Crystal & Symmetry & System & Theory & Work function [eV] \\
\hline
orthorhombic As1 Co1 Mn1(100) & Pmm2, No. 25 & 5.3 Å slab & PBEsol & 4.32 \\